Formula & Symmetry & Case & Theory & Result \\
\hline
Cs2K3NaH4F2 & C2 & +1.5% biaxial strain in the (001) plane & r2SCAN & computed energy gap 3.52 eV \\
SnGe3C2 & Cm & at 8 GPa & HSE06 & computed energy gap 0.00 eV \\
YZn$_{4}$Ag & F$\bar{4}$3m & - & vdW-DF3-opt1 & formation energy per atom -0.22 eV atom⁻¹ \\
Ca$_{2}$BiBr & R$\bar{3}$m & - & r2SCAN & m$_{h}$* (harmonic average over directions) 0.402 mₑ \\